Al2InGaPSb3 [Amm2] by SCAN+rVV10 → ΔE_mix vs. Amm2 In3GaPSb3 and Amm2 Al3GaPSb3 16.33 meV per atom